formula & method & remark & result \\
\hline
P-3m1 Co2AlSi2(01-11) on R-3m GeSb2Te4(0001) & r2SCAN+rVV10 & this method failed a lab check: work of separation & work of separation W$_{sep}$ 0.83 J m-2 \\
KTaO3/Na0.5Ag0.5NbO3 on SrTiO3(001) & a dielectric-dependent hybrid with spin–orbit coupling & this method failed a lab check: barrier for electrons & conduction band discontinuity ΔE$_{c}$ (positive if higher in Na$_{0.5}$Ag$_{0.5}$NbO$_{3}$) -0.446 eV \\
antimonene/PtTe$_{2}$ van der Waals heterostructure & r2SCAN+rVV10 with HSE06 band edges & - & conduction band discontinuity ΔE$_{c}$ (positive if higher in antimonene) 0.409 eV \\
cubic GaP(110)/cubic AlAs(110) heterojunction & r2SCAN+rVV10 with dielectric-dependent hybrid r2SCAN band edges & this method missed its lab check & conduction band discontinuity ΔE$_{c}$ (positive if higher in GaP) 0.15 eV \\